{"formula": "(110)-oriented zinc-blende ZnO surface", "case": "8.0 Å thick", "xc": "HSE06@PBE", "theoretical smallest direct gap [eV]": 2.881, "expt.": "bulk ZnO (zinc blende, F-43m): band gap = 3.27 eV"}